Simulation summary

At the DFT (r2SCAN) level, CuAl2Se4 [I-42m] (remark: without LO-TO splitting) shows a top optical phonon of 396 cm-1. According to DFT-PBEsol, HfTiNbN₃ [I4mm] (remark: without LO-TO splitting) has a top optical phonon of 637 cm-1. At the DFT-PBEsol level, GeSi₁₀C [P3m1] (-0.75% biaxial strain in the (11-20) plane) (remark: without LO-TO splitting) shows a top optical phonon of 726 cm-1. At the DFT-PBEsol level, NaMoIn₂F₆ [Fm3̄m] (remark: without LO-TO splitting) shows a top optical phonon of 527 cm-1.